Calculated properties

When a neutral interstitial oxygen atom (O(i)) in Al1 Fe2 Ti1 (#123) (32-atom cell, μi = μi(pure element)) is calculated with r2SCAN+rVV10 (remark: doubtful: it includes the strain energy of another functional's geometry), the E_f is -2.7 eV.
We ran r²SCAN on a neutral Ta vacancy (9-fold site) in T2-Ta5B2Si (I4/mcm) (32-atom cell) and found that its mean outward displacement of first-shell atoms from the defect site is -0.024 Å and its maximum host-atom displacement Δr_max is 0.165 Å.
We ran OFR2 on Al1 Se1 Te5 Zn5 (#1) (near configuration) (remark: doubtful: it includes the strain energy of another functional's geometry) and found that its pair association energy (negative favors association) is -1.029 eV.
When a free-standing 2D crystal of Mo1 Se1 Te1 (#44) (thickness of 2 layers) is calculated with r2SCAN+rVV10+SOC, the computed Eg is 1.1 eV.
When a cadmium atom occupying an indium lattice site (Cd(In)) in Ti2InN MAX phase (1 out of 8) is calculated with HSE06, the DOS near EF (about ±0.4 eV) is 0.398 states/eV per atom.
When the (100) Co1 Ni1 Ru1 surface (#12) (film 15.7 angstroms in thickness) is calculated with HSE06 (remark: doubtful: it includes the strain energy of another functional's geometry), the surface formation energy is 1.8 J m⁻².
When a neutral gallium-on-arsenic antisite (Ga(As)) in As1 Ga2 N1 (#160) (periodic cell with 28 atoms) is calculated with LAK, the DOS near EF (about ±0.4 eV) is 0.151 states/eV per atom.
When Ca6SiGeN6 (R3) is calculated with PET-OMAD-S (machine-learned potential), the transverse sound velocity vt of the polycrystalline aggregate is 4.618 km/s and the Debye temperature from elastic wave velocities is 609.8 K.